DFT results

| Compound | Case | Functional | Result |
|---|---|---|---|
| aqueous [Ru(H2O)6]²⁺ ion | octahedral, spin multiplicity 1 | ωB97M-V/SMD//B3LYP-D4 with no outer waters | Ru IAO atomic charge 0.95 e; IAO group charge averaged over the water ligands 0.18 e; highest IAO charge on any H atom 0.436 e |
| aqueous-phase [Ru(C2H3O2)2(H2O)4]+ | octahedral, doublet, ligand bound by 2 carboxyl O; ligand, in any protonation state: acetate | ωB97M-V/SMD//B3LYP-D4 with no outer waters | Ru IAO atomic charge 1.37 e; mean intrinsic atomic orbital charge per acetate ligand -0.53 e; IAO group charge averaged over the water ligands 0.17 e; highest IAO charge on any H atom 0.450 e; spin population on Ru 0.91 |
| [RuO2F3(H2O)]⁻ in aqueous solution | distorted octahedral, triplet | ωB97M-V/SMD//B3LYP-D4 with no outer waters | Ru IAO atomic charge 1.92 e; ⟨q_IAO⟩ of the F ligands -0.66 e; IAO charge q(O_oxo), mean per ligand -0.53 e; q_IAO(H2O ligand) 0.11 e; highest IAO charge on any H atom 0.433 e; spin population on Ru 1.06 |
| aqueous [Ru(C2H3O3)(H2O)4]²⁺ ion | octahedral, doublet, ligand bound by 1 alcohol OH and 1 carboxyl O, protonated at coordinated alcohol O; ligand, in any protonation state: glycolate | ωB97M-V/SMD//B3LYP-D4 with no outer waters | Ru IAO atomic charge 1.41 e; intrinsic atomic orbital charge on the glycolate ligand -0.37 e; IAO group charge averaged over the water ligands 0.24 e; highest IAO charge on any H atom 0.456 e; spin population on Ru 0.91 |